DFT results

Crystal; Symmetry; Case; Functional; Remark; Substitutional energy [eV]
SrLaAuIn; F4̄3m; barium incorporated on the lanthanum sublattice (Ba(La)), substitution level 1/8; PBEsol; -; 0.20
Ca4Hf4O11; Pm; La substituting for Hf (6-fold site), 1 in 8; r2SCAN; doubtful: two programs disagree under PBEsol; 1.05
palmierite-type Ba3Nb2O8; R-3m; In substituting for Nb, 1 in 4; PBEsol; -; 9.67
In2Al4P3As3; P3m1; Ga substituting for In (next to 3 As and 1 P), 1 in 8; PET-OMat-S (machine-learned potential); -; -0.49
Y₄RuPt₃; P4/mmm; hafnium incorporated on the yttrium sublattice (Hf(Y)) (14-fold site), substitution level 1/16; r2SCAN; -; -0.11
Cs₂TaBr₂I₄; C2/m; potassium incorporated on the cesium sublattice (K(Cs)), substitution level 1/8; PBEsol; -; 0.43
PdZn₈; I4/mmm; lithium incorporated on the zinc sublattice (Li(Zn)) (next to 2 Pd and 10 Zn), substitution level 1/24; r²SCAN+D3(BJ)-ATM; -; -0.73
Sn₄PtS₁₀; P3̄m1; antimony incorporated on the sulfur sublattice (Sb(S)) (site 3 of 5), substitution level 1/30; LDA; doubtful: it includes the strain energy of another functional's geometry; 2.16
famatinite (Cu₃SbS₄); -; tellurium incorporated on the antimony sublattice (Te(Sb)), substitution level 1/4; PET-OMat-S (machine-learned potential); -; 1.07
HfTe5; Cmcm; Bi substituting for Hf, 1 in 6; rVV10; doubtful; 2.91
cubic Zr₃N₄; -; manganese incorporated on the zirconium sublattice (Mn(Zr)), substitution level 1/12; WC; doubtful: it includes the strain energy of another functional's geometry; 5.08
PdNiGe; P4/nmm; Cd substituting for Ni, 1 in 8; PET-OMat-S (machine-learned potential); -; 2.15
L10 NiCu; -; cobalt incorporated on the nickel sublattice (Co(Ni)), substitution level 1/16; r2SCAN; -; 0.07
AlB2-type VB2; P6/mmm; Ni substituting for V, 1 in 8; r2SCAN; -; 3.04
SrMg₅; P6/mmm; barium incorporated on the strontium sublattice (Ba(Sr)), substitution level 1/12; r²SCAN+SOC; doubtful: it includes the strain energy of another functional's geometry; -0.06
Ti3InS6; R-3; Ni substituting for In, 1 in 4; r2SCAN; -; 0.87
cubic perovskite BaMoO3; Pm-3m; Mn substituting for Mo, 1 in 8; r²SCAN+rVV10; doubtful; -0.69
Mg₂ZrTiN₄; P2/m; tantalum incorporated on the zirconium sublattice (Ta(Zr)), substitution level 1/4; optB86b-vdW; doubtful: it includes the strain energy of another functional's geometry; 0.61
La₂Ni₃IrGe₄; Cmm2; indium incorporated on the germanium sublattice (In(Ge)) (next to 2 Ir and 2 Ni), substitution level 1/12; r²SCAN+SOC; doubtful: it includes the strain energy of another functional's geometry; 0.76
Mg₄Pd₃; R3̄; silver incorporated on the palladium sublattice (Ag(Pd)), substitution level 1/12; LDA; doubtful: it includes the strain energy of another functional's geometry; 0.92
Ca2GaAl; Cmcm; In substituting for Ga, 1 in 8; PBEsol; -; 0.19
CaZn₃Al; I4mm; nickel incorporated on the zinc sublattice (Ni(Zn)) (4-fold site), substitution level 1/15; r2SCAN; -; 0.02
SrTa₄O₁₁; P6₃22; bismuth incorporated on the tantalum sublattice (Bi(Ta)) (site 1 of 2), substitution level 1/8; LDA; doubtful: it includes the strain energy of another functional's geometry; 7.77
IrMoO₅; Amm2; aluminum incorporated on the iridium sublattice (Al(Ir)), substitution level 1/4; LDA; doubtful: it includes the strain energy of another functional's geometry; -5.78